Computed values

a 2-atom W cluster on Si(100)-(2×1), with one F on each dimer atom, lowest form found, including any reaction with the surface
functional: r2SCAN+rVV10
remark: this method missed its lab check; an atom lies within the surface; it reacts with the surface, and a lower structure may well be missing
Eb = [n E_adatom/slab − E_cluster/slab − (n − 1) E_slab]/n: 0.89 eV
formation energy per metal atom (reference: bulk metal): 2.86 eV
binding energy per atom relative to free atoms (positive = bound): 5.49 eV